Computed values

crystal; case; theory; remark; result
amorphous mixed oxide of indium, gallium and zinc in the atomic proportions 4:1:1; "O atom (bonded to 2 In and 1 Ga; 3.86 Å from the defect) at interstitial H (charge +1; as a hydroxyl; nearest metals In at 2.4 Å, In at 2.8 Å, In at 2.8 Å, In at 2.9 Å and Ga at 3.0 Å)"; DFT-r2SCAN; "such values missed their lab check; a learned potential made the glass"; "¹⁷O quadrupole coupling constant (C_Q) 5.11 MHz; η (EFG) 0.58"
InGaZnO₄ in the amorphous state; "O atom (bonded to 1 In, 1 Ga and 2 Zn; 3.49 Å from the defect) at an O vacancy holding one H (charge -1; as H on metal; the missing O was bonded to 2 In and 1 Zn; nearest metals In at 2.0 Å, In at 2.1 Å, Zn at 2.4 Å, Ga at 2.8 Å and Ga at 2.9 Å)"; HSE06 on r²SCAN geometries; "such values missed their lab check; a learned potential made the glass; metals trap two of the electrons, and in HSE06 such forms are almost never as stable as charge +1"; ¹⁷O quadrupole coupling constant (C_Q) 1.68 MHz